{"compound": "surface reaction CH₃OH* → CH₃O* + H* on the (111) face of iridium at an initial methylcyclopentadienyl (MeCp) coverage of 1.9 nm⁻²", "system": "slab cell with a surface area of 1.61 nm²", "method": "harmonic transition-state theory on optB88-vdW//rev-vdW-DF2", "remark": "the same calculation in rev-vdW-DF2 missed its lab check on clean surfaces' barriers", "log10 of the forward rate constant in s⁻¹ (200 °C)": 5.8, "log10 of the forward rate constant in s⁻¹ (300 °C)": 6.7, "log10 of the forward rate constant in s⁻¹ (400 °C)": 7.4, "log10 of the backward rate constant in s⁻¹ (300 °C, per site at unit coverages)": 8.3}
{"compound": "elementary step CH₃CH(CH₃)OH* → CH₃C(CH₃)OH* + H* on PF₃-covered Rh(111) with 3.0 preadsorbed PF₃ per nm²", "system": "slab cell with a surface area of 1.01 nm²", "method": "harmonic transition-state theory on optB88-vdW//rev-vdW-DF2", "remark": "the same calculation in rev-vdW-DF2 missed its lab check on clean surfaces' barriers; may be too fast, as any rise to the separated fragments isn't counted", "log10 of the forward rate constant in s⁻¹ (200 °C)": 4.5, "log10 of the forward rate constant in s⁻¹ (300 °C)": 5.9, "log10 of the forward rate constant in s⁻¹ (400 °C)": 6.9}